First-principles data

β-cristobalite O₂Si in I4̄2d, Ir dopant on a Si site (IrSi), 1 of 16 replaced by HISS (remark: doubtful) -> calculated widest DOS gap near the Fermi level EF 3.779 eV [measured: undoped O2Si (phase not stated): band gap = 8.6 eV (bulk)]
La2AgAl7 in P4mm, neutral La vacancy (next to 16 Al), 40-atom cell, from the pure elements by rev-vdW-DF2 (remark: doubtful: it includes the strain energy of another functional's geometry) -> formation enthalpy 3.6 eV
tetragonal Cr₅Ge₂Mo in P4̄m2 by SevenNet-l3i5 (machine-learned potential) -> formation energy per atom -0.2 eV per atom
Zr2MoSi2 in P4/mbm, neutral Si vacancy, 30-atom cell, from the pure elements by MS-PBEl (remark: doubtful: it includes the strain energy of another functional's geometry) -> formation enthalpy 3.4 eV
tetragonal Br₄Cl₂Rb₂Te in I4/m, (101) surface, slab thickness = 18.3 Å by HSEsol+SOC -> calculated E_gap 2.7 eV
RuCuAl in F-43m by LDA -> G_VRH 16.63 GPa, Hill Young's modulus EH 48.33 GPa, C11 192.6 GPa, C12 162.0 GPa, C44 17.56 GPa
Hg4Zn5CdS6Te4 in Cm by r2SCAN+SOC (remark: doubtful: it includes the strain energy of another functional's geometry) -> formation energy per atom -0.5 eV per atom
monoclinic HfS₂Se₂Zr in Pm by rVV10 -> harmonic mean of the directional hole effective masses 0.314 m_e
tetragonal AlNb₃Ru₄ in P4/mmm, neutral Nb-on-Al antisite defect (NbAl), supercell of 32 atoms by r2SCAN -> density of states within about 0.4 eV of the Fermi energy 0.735 states/eV per atom
orthorhombic Hf₄Sc₃Zr₄ in Immm by HSE06 (remark: doubtful: it includes the strain energy of another functional's geometry) -> formation energy per atom 0.1 eV per atom
B2CS in I-42d, (110) surface, 5.8 Å film by PBEsol -> surface energy 1.8 J m-2
tetragonal AlGa₂In₂Sb₅ in I4̄m2, (100) surface, slab thickness = 4.4 Å by HSE06 -> calculated smallest valence-to-conduction band gap at the same k-point 1.445 eV
tetragonal BaCo₂Si₂ in I4/mmm by MACE-MPA-0 (machine-learned potential) (remark: without LO-TO splitting) -> highest phonon wavenumber at q = 0 (without LO–TO splitting) 342 cm-1
MgAg3In3 in R-3, (10-11) surface, 12.7 Å film by PET-OMAD-S (machine-learned potential) -> surface energy 0.8 J m-2
tetragonal Mg₂Rh₂Sr in P4/mbm, (100) surface, slab thickness = 7.8 Å by HSE06 (remark: doubtful: it includes the strain energy of another functional's geometry) -> surface energy 1.3 J m-2
trigonal MoN₆TaW₄ in P3m1, neutral W vacancy (VW) (site 1 of 4), vs. pure elements, 48 atoms/cell by HSE06 (remark: doubtful: it includes the strain energy of another functional's geometry) -> formation enthalpy 0.3 eV
CoCu in R-3m, (11-20) surface, 6.2 Å film by HSE06 -> density of states within about 0.2 eV of the Fermi energy 0.196 states/eV per atom, spin polarization around the Fermi energy 6.14 %, largest local spin magnetic moment μ_spin 2.136 μB
orthorhombic Ca₂NSrZn in Pmmm, Ba dopant on a Sr site (BaSr), 1 of 6 replaced by r2SCAN+D3(BJ) -> substitutional energy 0.4 eV
Y5InTe4, (001) film, about 9 Å thick (on the ordered crystal's own axes), with Tl for the outermost In by BEEF-vdW -> work function 3.4 eV
monoclinic Li₃Lu₃SSe₅ in Cm by r2SCAN+rVV10 -> volume 21 Å³ per atom
orthorhombic Au₂Cu₂Ni₅ in Immm by BEEF-vdW (remark: doubtful: it includes the strain energy of another functional's geometry) -> formation energy per atom 0.1 eV per atom
HfTaW2Si4C8 in Cm by PET-MAD-S 1.6 (machine-learned potential) -> transverse sound velocity vt of the polycrystalline aggregate 3.592 km s⁻¹, θD from elastic constants 520.0 K
monoclinic Mo₃S₂SeTe₃ in Cm by r2SCAN+rVV10+SOC (remark: doubtful: it includes the strain energy of another functional's geometry) -> formation energy per atom -0.6 eV per atom
monoclinic ordered Sn₀.₅Ge₀.₅Te in C2, Sb dopant on a Sn site (SbSn) (site 2 of 3), 1 of 9 replaced by LDA (remark: doubtful) -> substitutional energy 0.7 eV